When ordered CsLiSe0.25S0.75 in No. 8 is calculated with WC (remark: doubtful: it includes the strain energy of another functional's geometry), the E_mix (ref. CsLiSe and CsLiS, both Cmcm) is 1.159 meV per atom.